First-principles data

Compound & Symmetry & Case & Method & Remark & Result \\
\hline
Nb8V2Mo & C2/m & (001) surface, 10.6 Å film & DFT (r2SCAN) & - & DOS within ~0.2 eV of E_F 1.270 states/eV per atom \\
MoZrTi2Te8 & No. 10 & 2D slab, 2 layers & rVV10 & not the ground state & DOS within ~0.2 eV of E_F 0.524 states/eV per atom; largest atomic spin magnetic moment 1.162 μB \\
Bi4Sc5Se & - & (001)-cut slab, about 15 Å thick (on the ordered crystal's own axes), with Sb for the outermost Bi & hybrid DFT (HSE06) & - & DOS within ~0.2 eV of E_F 0.191 states/eV per atom \\
Ga5Co6Ge(0 1 0) surface & No. 65 & 12.1 Å film & DFT (PBEsol) & - & DOS within ~0.2 eV of E_F 0.560 states/eV per atom; largest atomic spin magnetic moment 0.000 μB \\
Sn2Ni4Sr & - & (101)-cut slab, about 8 Å thick, with Pt for the outermost Ni & DFT (r2SCAN) & - & DOS within ~0.2 eV of E_F 0.667 states/eV per atom \\
Au4Ag3Al & P4/mmm & (110) surface, 6.3 Å film & hybrid DFT (HSE06) & doubtful & DOS within ~0.2 eV of E_F 0.269 states/eV per atom \\
VMgN2 & No. 166 & - & DFT-LDA & - & DOS within ~0.2 eV of E_F 0.584 states/eV per atom; average v_F 2.758 10⁵ m/s; spin polarization P close to the Fermi level 14.31 %; largest atomic spin magnetic moment 0.275 μB \\
Al3PtRu2(0 1 0) surface & No. 65 & 12.6 Å film & hybrid DFT (HSE06) & - & DOS within ~0.2 eV of E_F 0.218 states/eV per atom \\
Pt6IrFe(1 0 0) surface & No. 139 & 3.9 Å film & hybrid DFT (HSE06) & - & DOS within ~0.2 eV of E_F 0.559 states/eV per atom; spin polarization P close to the Fermi level -6.51 % \\
Hf3Mo2Pd & Cmmm & - & DFT (r2SCAN) & - & DOS within ~0.2 eV of E_F 0.953 states/eV per atom \\
CeNiSb2 & P4/nmm & (100) surface, 13.0 Å film & DFT (PBEsol) & - & DOS within ~0.2 eV of E_F 1.741 states/eV per atom \\
InZn2Hf3 & - & (101)-cut slab, about 12 Å thick ({301} on the underlying tetragonal axes) & DFT (PBEsol) & - & DOS within ~0.2 eV of E_F 1.051 states/eV per atom \\
CoFe4Zr5(1 0 1) surface & No. 123 & 9.2 Å film & DFT (PBEsol) & - & DOS within ~0.2 eV of E_F 0.976 states/eV per atom; spin polarization P close to the Fermi level -3.91 %; largest atomic spin magnetic moment 2.315 μB \\
Zn6Au2Pd(1 0 0) surface & No. 12 & 4.2 Å film & hybrid DFT (HSE06) & - & DOS within ~0.2 eV of E_F 0.326 states/eV per atom \\
Mo2W3Nb4 & No. 164 & - & DFT (r2SCAN) & - & DOS within ~0.2 eV of E_F 0.508 states/eV per atom \\
RhMn5(10-10) surface & No. 189 & 7.5 Å film & DFT (PBEsol) & doubtful & DOS within ~0.2 eV of E_F 0.964 states/eV per atom; spin polarization P close to the Fermi level 5.93 %; largest atomic spin magnetic moment 3.655 μB \\
Ru & R-3m & (11-20) surface, 4.0 Å film & SG4 & - & DOS within ~0.2 eV of E_F 1.520 states/eV per atom \\
Ir3Rh & - & (111) film, about 9 Å thick & HISS & doubtful & DOS within ~0.2 eV of E_F 0.715 states/eV per atom \\
AuBaGe(11-20) surface & No. 187 & 8.9 Å film & DFT (PBEsol) & - & DOS within ~0.2 eV of E_F 1.000 states/eV per atom \\
Mg3PtPd2Ga3 & P-62m & (10-10) surface, 12.0 Å film & TM & doubtful & DOS within ~0.2 eV of E_F 0.432 states/eV per atom \\
PdGdSb & No. 186 & - & hybrid DFT (HSE06) & - & DOS within ~0.2 eV of E_F 0.095 states/eV per atom; spin polarization P close to the Fermi level 65.76 %; largest atomic spin magnetic moment 7.089 μB \\
Ga3RuZr2(10-10) surface & No. 194 & 4.5 Å film & DFT (PBEsol) & - & DOS within ~0.2 eV of E_F 1.009 states/eV per atom \\
L12 YPd3 & Pm-3m & (111) surface, 9.4 Å film & DFT-LDA & - & DOS within ~0.2 eV of E_F 0.501 states/eV per atom \\
AuRh2Hf2(1 0 1) surface & No. 127 & 10.3 Å film & HSE12 & doubtful & DOS within ~0.2 eV of E_F 0.413 states/eV per atom \\